Computed values

At the r²SCAN level, monoclinic Ta4Co7Ag (space group C2/m) shows a density of states within about 0.4 eV of the Fermi level of 1.205 states/eV per atom.
According to PBE+D3(BJ), rhombohedral ordered GaSe0.5S0.5 (space group R3m) has a hole mass (harmonic mean over directions) of 0.301 m_e.
According to GGA-PBEsol, orthorhombic Ti2VMn2Zn3 (space group Amm2) (remark: doubtful) has a net moment of 0.43 μB per atom.
According to GGA-PBE, monoclinic VPtSe2Te2 (space group P2/m) has a density of states within about 0.2 eV of the Fermi level of 0.459 states/eV per atom, a spin polarisation near the Fermi level of 50.65 % and a largest spin moment on one atom of 1.388 μB.